First-principles data

- orthorhombic cadmium zinc oxide (CdZn$_2$O$_3$) (space group Imm2, #44), (0 1 0)-oriented surface, t$_{film}$ = 20.4 Å: PBE0@PBE ionization potential 7.79 eV
- ZrGeO4 (space group I41/a): PBEsol computed lowest direct band-gap energy E$_{dir}$ 3.938 eV
- 3R-tungsten disulphide, sheet, 1 monolayer: LDA computed lowest direct band-gap energy E$_{dir}$ 1.827 eV; vs experimental value: bulk WS2 (3R, R3m): smallest direct gap = 2.06 eV (77 K, A exciton transition energy, exciton binding not added)
- chalcopyrite magnesium silicon phosphide(1 1 0), t$_{film}$ = 12.2 Å: HSE06@PBE electron affinity 4.04 eV